First-principles data

H-terminated Si(100)-(2×1) (one H per dimer atom), C atom (in C8H18N2Ni; bonded to H, N and 2 C; one of 2 alike) of the adsorbed product of the step Si-H* + Ni(iPr-amd)2 → Si-Ni(iPr-amd)* + HiPr-amd (iPr-amd = N,N'-diisopropylacetamidinato), adsorbate coverage of 0.85 per nm² / PBEsol ΔSCF on r²SCAN+rVV10 geometries (remark: its lab check passed, but had no case like this; the product may have lower forms) / core-level C 1s binding energy (from the vacuum level of the adsorbate-free surface, calibrated to one measured line) 290.62 eV
clean (110) surface of tungsten, C atom (bonded to 3 H and C; one of 4 alike) of intact adsorbed SiH3(NiPr2), adsorbate coverage of 0.88 per nm² / RPBE ΔSCF on r²SCAN+rVV10 geometries (remark: its lab check passed, but had no case like this; partly dissociated, with a bond stretched by over 18%; at best metastable, as a reacted form is lower; the hole is probably overscreened in this small cell) / core-level C 1s binding energy (from the Fermi level, calibrated to one measured line) 285.13 eV
hydroxylated anatase TiO2(001), with 4.7 terminal OH per nm², C atom (in C4H13N2OTi; bonded to 3 H and N; one of 4 alike) of the adsorbed product of the step O-Ti(NMe2)3* + OH → O-Ti(NMe2)2(OH)* + NMe2 (earlier: Ti(NMe2)4 binds at O-H and loses NMe2 as HNMe2), coverage 0.78 per nm² / PBEsol ΔSCF on r²SCAN+rVV10 geometries (remark: its lab check passed, but had no case like this; the real surface's full reconstruction is left out; the product may have lower forms) / core-level C 1s binding energy (from the vacuum level of the adsorbate-free surface, calibrated to one measured line) 290.46 eV
pristine (10-10) facet of β-phase Si3N4, C atom (bonded to H, 2 C and Ru; one of 10 alike) of intact adsorbed RuCp2, adsorbate coverage of 0.76 per nm² / HSE06 ΔSCF on r²SCAN+rVV10 geometries (remark: its lab check passed, but had no case like this) / core-level C 1s binding energy (from the vacuum level of the adsorbate-free surface, calibrated to one measured line) 291.63 eV
bare Cu(111), C atom (in C4CoO4; bonded to O and Co, and to Cu of the surface; one of 6 alike) of reacted Co2(CO)8 (split into 2 × C4CoO4 (on Cu)), coverage 1.14 per nm² / RPBE ΔSCF on r²SCAN+rVV10 geometries (remark: its lab check passed, but had no case like this; other products may be lower) / core-level C 1s binding energy (from the Fermi level, calibrated to one measured line) 285.92 eV
(101) face of alpha-cristobalite SiO2 carrying 4.9 hydroxyls per square nanometre as single silanols, C atom (in a molecule with no bond to the surface; bonded to 2 H and 2 C) of intact adsorbed Si(nPr)(OMe)3, adsorbate coverage of 0.61 per nm² / r²SCAN ΔSCF on r²SCAN+rVV10 geometries (remark: its lab check passed, but had no case like this) / core-level C 1s binding energy (from the vacuum level of the adsorbate-free surface, calibrated to one measured line) 291.20 eV
bare monoclinic HfO2(-111), C atom (bonded to 3 H and C) of intact adsorbed BuSH, coverage 0.76 per nm² / HSE06 ΔSCF on r²SCAN+rVV10 geometries (remark: its lab check passed, but had no case like this) / core-level C 1s binding energy (from the vacuum level of the adsorbate-free surface, calibrated to one measured line) 289.78 eV
amorphous InGaZnO4 surface at a coverage of 6.9 OH per nm², C atom (in C8H20N2OTa; bonded to 3 H and C; one of 5 alike) of the adsorbed product of the step O-Ta(NtBu)(NEt2)2* + H2O → O-Ta(NtBu)(NEt2)(OH)* + HNEt2 (earlier: Ta(NtBu)(NEt2)3 binds at O-H and loses NEt2 as HNEt2), adsorbate coverage of 0.86 per nm² / r²SCAN ΔSCF on r²SCAN+rVV10 geometries (remark: its lab check passed, but had no case like this; one small patch, and a learned potential made the glass; the surface is metastable, as it has a lower form; the product may have lower forms) / core-level C 1s binding energy (from the vacuum level of the adsorbate-free surface, calibrated to one measured line) 289.04 eV
amorphous Al2O3 with 7.2 F per nm², C atom (bonded to 3 F and C; one of 2 alike) of intact adsorbed hexafluoroacetylacetone (enol), coverage 0.90 per nm² / r²SCAN ΔSCF on r²SCAN+rVV10 geometries (remark: its lab check passed, but had no case like this; one small patch, and a learned potential made the glass; the surface is metastable, as it has a lower form) / core-level C 1s binding energy (from the vacuum level of the adsorbate-free surface, calibrated to one measured line) 299.01 eV
(-111)-oriented monoclinic ZrO2 after surface hydroxylation (4.5 × 10¹⁴ OH/cm² in bridging sites), C atom (bonded to H, 2 C and Mg; one of 5 alike) of intact adsorbed MgCp2, adsorbate coverage of 0.75 per nm² / r²SCAN ΔSCF on r²SCAN+rVV10 geometries (remark: its lab check passed, but had no case like this; partly dissociated, with a bond stretched by over 18%; a bond of the surface opens) / core-level C 1s binding energy (from the vacuum level of the adsorbate-free surface, calibrated to one measured line) 288.10 eV
Ge(100)-(2×1), with one OH and one H on each dimer, and every OH on the same side of the row, C atom (in C2H5Zn; bonded to 2 H, C and Zn) of reacted ZnEt2 (split into C2H6OZn (with OH from the slab, on O) and C2H5 (on Ge)), coverage 0.78 per nm² / r²SCAN ΔSCF on r²SCAN+rVV10 geometries (remark: its lab check passed, but had no case like this; other products may be lower) / core-level C 1s binding energy (from the vacuum level of the adsorbate-free surface, calibrated to one measured line) 288.35 eV
amorphous Ta2O5 surface at a coverage of 4.7 OH per nm², C atom (in C2H3O2; bonded to 2 O and C) of reacted acetic acid (split into C2H3O2 (on Ta) and H (on O)), adsorbate coverage of 0.79 per nm² / PBEsol ΔSCF on r²SCAN+rVV10 geometries (remark: its lab check passed, but had no case like this; one small patch, and a learned potential made the glass; the surface is metastable, as it has a lower form; other products may be lower) / core-level C 1s binding energy (from the vacuum level of the adsorbate-free surface, calibrated to one measured line) 293.09 eV
clean (0001) surface of cobalt, C atom (bonded to 2 H and 2 C; one of 2 alike) of intact adsorbed BuSH, adsorbate coverage of 1.19 per nm² / r²SCAN ΔSCF on r²SCAN+rVV10 geometries (remark: its lab check passed, but had no case like this; at best metastable, as a reacted form is lower; the hole is probably overscreened in this small cell) / core-level C 1s binding energy (from the Fermi level, calibrated to one measured line) 285.06 eV
clean (110) surface of molybdenum, C atom (bonded to 3 H and C; one of 8 alike) of intact adsorbed Ta(NtBu)(NEt2)3, adsorbate coverage of 0.65 per nm² / PBEsol ΔSCF on r²SCAN+rVV10 geometries (remark: its lab check passed, but had no case like this; the hole is probably overscreened in this small cell; a charge-transfer final state, so the main line may lie higher) / core-level C 1s binding energy (from the Fermi level, calibrated to one measured line) 285.33 eV
pristine NiSi(010) in the Pnma setting with b as the smallest lattice parameter, C atom (bonded to 3 H and C; one of 9 alike) of intact adsorbed Ta(NtBu)(NEt2)3, adsorbate coverage of 0.44 per nm² / RPBE ΔSCF on r²SCAN+rVV10 geometries (remark: its lab check passed, but had no case like this; the thin slab distorts; the surface is metastable, as it has a lower form) / core-level C 1s binding energy (from the Fermi level, calibrated to one measured line) 285.64 eV
clean (0001) surface of titanium, C atom (in C5HF4O2; bonded to H and 2 C, and to 2 Ti of the surface) of reacted hexafluoroacetylacetone (enol) (split into C5HF4O2 (on Ti), 2 × F (on Ti) and H (on Ti)), adsorbate coverage of 0.84 per nm² / PBEsol ΔSCF on r²SCAN+rVV10 geometries (remark: its lab check passed, but had no case like this; other products may be lower) / core-level C 1s binding energy (from the Fermi level, calibrated to one measured line) 284.78 eV
fluorinated ZnO(10-10) (wurtzite) with F at 11.9 per nm², C atom (bonded to 3 H and Si; one of 3 alike) of intact adsorbed SiMe3(NMe2), adsorbate coverage of 0.75 per nm² / PBEsol ΔSCF on r²SCAN+rVV10 geometries (remark: its lab check passed, but had no case like this; the surface is metastable, as it has a lower form; a bond of the surface opens) / core-level C 1s binding energy (from the vacuum level of the adsorbate-free surface, calibrated to one measured line) 290.61 eV
clean (111) surface of iridium, C atom (in C4H10AlO; bonded to 3 H and C; one of 2 alike) of the adsorbed product of the step AlMe2(OiPr) → AlMe(OiPr)* + Me*, adsorbate coverage of 0.98 per nm² / RPBE ΔSCF on r²SCAN+rVV10 geometries (remark: its lab check passed, but had no case like this; the product may have lower forms) / core-level C 1s binding energy (from the Fermi level, calibrated to one measured line) 284.25 eV
bare C54-TiSi2(001), C atom (in CH3Cl2Si; bonded to 3 H and Si) of reacted SiMeCl3 (split into CH3Cl2Si (on Si and Ti) and Cl (on Ti)), coverage 0.64 per nm² / RPBE ΔSCF on r²SCAN+rVV10 geometries (remark: its lab check passed, but had no case like this; the thin slab distorts; the surface is metastable, as it has a lower form; other products may be lower; a charge-transfer final state, so the main line may lie higher) / core-level C 1s binding energy (from the Fermi level, calibrated to one measured line) 284.77 eV
pristine bixbyite-type In2O3(111), C atom (bonded to 3 H and C; one of 2 alike) of intact adsorbed acetylacetone (enol), adsorbate coverage of 0.56 per nm² / PBEsol ΔSCF on r²SCAN+rVV10 geometries (remark: at best metastable, as a reacted form is lower) / core-level C 1s binding energy (from the vacuum level of the adsorbate-free surface, calibrated to one measured line) 289.69 eV
pristine AlN (10-10) facet, C atom (bonded to 2 F and C) of intact adsorbed hexafluorobutadiene, adsorbate coverage of 1.08 per nm² / r²SCAN ΔSCF on r²SCAN+rVV10 geometries (remark: its lab check passed, but had no case like this; at best metastable, as a reacted form is lower; less sure, as electrons probably drifted into a level that the hole pulls down) / core-level C 1s binding energy (from the vacuum level of the adsorbate-free surface, calibrated to one measured line) 294.71 eV
clean (111) surface of palladium, C atom (bonded to H, 2 C and Hf; one of 5 alike) of intact adsorbed HfCp(NMe2)3, adsorbate coverage of 0.95 per nm² / RPBE ΔSCF on r²SCAN+rVV10 geometries (remark: its lab check passed, but had no case like this; the hole is probably overscreened in this small cell; a charge-transfer final state, so the main line may lie higher) / core-level C 1s binding energy (from the Fermi level, calibrated to one measured line) 285.04 eV
clean Si-Co-Si trilayer-terminated CoSi2(111), C atom (bonded to H and 2 C; one of 4 alike) of intact adsorbed HfCp(NMe2)3, adsorbate coverage of 0.91 per nm² / r²SCAN ΔSCF on r²SCAN+rVV10 geometries (remark: its lab check passed, but had no case like this; partly dissociated, with a bond stretched by over 18%; the hole is probably overscreened in this small cell; a charge-transfer final state, so the main line may lie higher) / core-level C 1s binding energy (from the Fermi level, calibrated to one measured line) 284.01 eV
pristine GaAs (110) facet, C atom (bonded to H and 2 C) of intact adsorbed hexafluoroacetylacetone (enol), adsorbate coverage of 0.74 per nm² / HSE06 ΔSCF on r²SCAN+rVV10 geometries (remark: its lab check passed, but had no case like this) / core-level C 1s binding energy (from the vacuum level of the adsorbate-free surface, calibrated to one measured line) 289.03 eV
clean (111) surface of platinum, C atom (bonded to H and 2 C, and to Pt of the surface; one of 5 alike) of intact adsorbed aniline, adsorbate coverage of 0.94 per nm² / r²SCAN ΔSCF on r²SCAN+rVV10 geometries (remark: its lab check passed, but had no case like this) / core-level C 1s binding energy (from the Fermi level, calibrated to one measured line) 284.45 eV
bare RuAl(110), C atom (bonded to O and 2 C) of intact adsorbed phenol, coverage 1.00 per nm² / RPBE ΔSCF on r²SCAN+rVV10 geometries (remark: its lab check passed, but had no case like this) / core-level C 1s binding energy (from the Fermi level, calibrated to one measured line) 285.74 eV
fluorinated bixbyite Y2O3(111), with 3.1 bridging F per nm², C atom (in C2H5S; bonded to 3 H and C) of reacted EtSH (split into C2H5S (on Y) and H (on O)), coverage 0.52 per nm² / HSE06 ΔSCF on r²SCAN+rVV10 geometries (remark: its lab check passed, but had no case like this; other products may be lower) / core-level C 1s binding energy (from the vacuum level of the adsorbate-free surface, calibrated to one measured line) 289.58 eV